- α-cristobalite SiO2(101) with 4.9 single silanols per nm², O atom (in C7H12HfNO2; bonded to O and Hf) of the adsorbed product of the step O-Hf(C5H5)(NMe2)2* + H2O2 → O-Hf(C5H5)(NMe2)(OOH)* + HNMe2 (earlier: HfCp(NMe2)3 binds at O-H and loses NMe2 as HNMe2), coverage 0.61 per nm²: r2SCAN ΔSCF on r2SCAN+rVV10 geometries (remark: its lab check passed, but had no case like this; the product may have lower forms; less sure, as electrons probably drifted into a level that the hole pulls down) BE(O 1s) relative to E$_{vac}$ of the surface prior to adsorption (single-line experimental calibration) 537.85 eV, O 1s binding energy shift relative to the substrate peak -0.12 eV, final-state contribution to the O 1s core-level shift relative to the substrate peak -0.78 eV